Simulation summary

[DFT-r2SCAN] B4Ca2Pt2Rh3 [No. 69]: intrinsic resistivity at 300 K = 42.6 μΩ-cm
[DFT-r2SCAN] ZrWNb2N4 [P3m1]: intrinsic resistivity at 300 K = 116.8 μΩ-cm
[DFT-PBEsol] CuGaNiSr [No. 160]: intrinsic resistivity at 300 K = 11.7 μΩ-cm
[DFT-PBEsol] CaNiGa2 [Cmcm], on the lattice of CaZnGa2: intrinsic resistivity at 300 K = 28.4 μΩ-cm
[DFT-r2SCAN] CNNb2Ta2 [No. 6], on the lattice of Ta2V2CN: intrinsic resistivity at 300 K = 12.1 μΩ-cm
[DFT-r2SCAN] TiPtCuAl [F-43m], on the lattice of TiNiCuAl (remark: doubtful): intrinsic resistivity at 300 K = 121.4 μΩ-cm
[DFT-PBEsol] Al3Nb2Pt [No. 194], on the lattice of Nb2NiAl3: intrinsic resistivity at 300 K = 13.8 μΩ-cm
[DFT-PBEsol] Hf2Sn [I4/mcm]: intrinsic resistivity at 300 K = 40.4 μΩ-cm